Calculated properties

Na4ClF3 [Pm-3m] by DFT-PBE (remark: doubtful: the cell and its end members may not have kept one structure) → alloy formation enthalpy from the Fm-3m parent compounds NaF and NaCl 113.1 meV per atom